Calculations on the (101) surface of BaScSi [P4/nmm] (8.0 Å film) with r²SCAN yield a DOS within ~0.2 eV of E_F of 0.906 states/eV per atom.
Calculations on the (0001) trigonal Mo2Cr surface [P-3m1] (t_film = 5.3 Å) with GGA-PBEsol yield a workfunction of 3.92 eV.
Calculations on Ge-site P (P_Ge) (site 4 of 12) in monoclinic SnGe3 [Cm] (on 1 of 36 sublattice sites) with MS-B86bl yield a DOS within ~0.4 eV of E_F of 0.115 states/eV per atom.
With GGA-PBEsol, we obtain for Rh-site Ir (Ir_Rh) in tetragonal Hf3Rh2Co [P4/mmm] (doped with 12.5% iridium) (remark: doubtful) a cell spin magnetic moment of 1.886 μB.
With HISS, we obtain for the (110) surface of Zr3Ag5 [P4/mmm] (7.1 Å film) a DOS within ~0.2 eV of E_F of 0.419 states/eV per atom.
With HSE, we obtain for Pd substituting for Rh (next to 1 Au and 6 La) in La6Rh2CoAu [R3] (1 in 8) a ΔE_sub of 0.15 eV.
Calculations on monoclinic Cu4Sb4Se3STe4 [Pm] with PBEsol+D3(BJ) (remark: doubtful: it includes the strain energy of another functional's geometry) yield a CuSbSeTe–CuSbSTe mixing energy (R-3m endmembers as reference) of 0.777 meV atom⁻¹.
Calculations on orthorhombic CsNa2As [Pmmn] with r²SCAN yield a cell length a of 5.095 Å, a b-axis length of 7.123 Å and a c of 7.489 Å.